DFT results

Within PBEsol, Cu2InAl3 [Fmm2] is found to have an atomic volume of 15.7 Å³/atom.